First-principles data

Within LDA on rescaled PBEsol geometries, the step edge parallel to [-12-10] between (10-10) terraces of Co in P63/mmc (unreconstructed, terrace ending in a close pair of planes, one layer high, from the vicinal (20-21) surface with terraces 7.9 Å wide, second lowest-energy edge termination in PBEsol, whose least coordinated atom is Co with 6 neighbours) (remark: such dipoles came out smaller than the few measured ones) is found to have an electric dipole moment of one repeat length of step (positive for work function change ΔΦ < 0) of 0.191 D. The open step along [11-2] on the Ti-terminated (111) surface of NTi in Fm-3m (unreconstructed, one layer high, from the vicinal (375) surface with terraces 7.4 Å wide, lowest-energy edge termination in PBEsol at midway chemical potentials, whose least coordinated atom is Ti with 3 neighbours, with 1 more N atom per period than the crystal and its terraces would have) was studied in r²SCAN+rVV10 on rescaled PBEsol geometries (remark: run without spin, though a magnetic state lies lower; such dipoles came out smaller than the few measured ones), where its electric dipole moment of one repeat length of step (positive for work function change ΔΦ < 0) equals 0.949 D.